cubic ordered In₀.₇₅Al₀.₂₅As (P-43m), Ti interstitial, alloy with an ordered atomic arrangement
functional: r²SCAN+rVV10 with HSE06 band edges
remark: a lower state may be missing; a charge may not be stable; such peaks were too low in GaN
emission peak if radiative (electron capture at charge +3): 0.42 eV

alpha-quartz silica (P3₂21), Cu dopant on a Si site, charge +1, spin 2, about C2 symmetry, nucleus: Cu with 4 O at 1.74 to 1.99 Å, part of the defect and with the most spin
functional: DD-PBE0 on HSE06 geometries
remark: a lower, rearranged state exists
net spin on the atom (in its Voronoi cell): 0.982 electrons

InGaZnO₄ with an amorphous structure, Ga atom (neighbours O at 1.85, 1.86 and 1.97 Å; H at 1.55 Å; nearest metal Ga at 2.99 Å; 1.55 Å from the defect) at interstitial H (charge -1; as H on metal; nearest metals Ga at 1.6 Å, Zn at 2.9 Å, Ga at 3.2 Å, In at 3.2 Å and Ga at 3.3 Å)
functional: LAK ΔSCF on r²SCAN geometries
remark: not checked against measurements; a learned potential made the glass; usually not the lowest form at this charge; without the cell's charged background, about 0.2 eV higher per unit of positive charge
core-level Ga 2p binding-energy shift (relative to its element's mean in the defect-free film): -0.20 eV

CH₃NC(CH₃)NCH* → CH₃NC(CH₃)NC* + H* on Al/Rh-terminated RhAl(110)
functional: RPBE//rev-vdW-DF2
activation barrier from the adsorbed reactant: 0.74 eV

Si(111) whose top-layer Si atoms each carry one H, etch step (*Si)3SiH + HF(g) → (*Si)2SiHF + *SiH (HF breaking the Si-Si back bond), in-plane supercell area: 1.15 nm2
functional: transition-state theory on RPBE//r²SCAN+rVV10
remark: r2SCAN+rVV10 missed its lab check on barriers
log10 of the rate of crossing the barrier in s⁻¹ (from the gas at 1 Torr, per free site, 25 °C): -28.8
log10 of the rate of crossing the barrier in s⁻¹ (from the gas at 1 Torr, per free site, 250 °C): -15.0
log10 of the rate of crossing the barrier in s⁻¹ (from the gas at 1 Torr, per free site, 600 °C): -7.6

zinc-blende Si₀.₅Ge₀.₅ (F-43m), Fe interstitial, an ordered alloy, charge +1, spin 3/2, about C3v symmetry, nucleus: Si with 4 Ge at 2.40 Å, 4.65 Å from the atom with the most spin, mean of 3 alike
functional: PBEsol on HSE06 geometries
remark: the isotropic part lacks core polarization
isotropic ²⁹Si hyperfine coupling a: -3.59 MHz
axial ²⁹Si hyperfine coupling b (A∥ = a + 2b): -0.60 MHz

reaction Mo(Cp)* + O* → Mo(cyclo[CCHCHCHCH])* + OH* on Mo(321)
functional: rev-vdW-DF2
remark: this method missed its lab check
activation barrier from the separately adsorbed reactants: 1.20 eV

benzotriazole adsorbed on hydroxylated monoclinic HfO2(-111), with 2.3 terminal OH and 2.3 bridging OH per nm², molecular adsorbate, areal density 0.76 nm⁻²
functional: ωB97M-V//r²SCAN+rVV10
remark: not checked against measurements
adsorption energy (negative if bound): -1.68 eV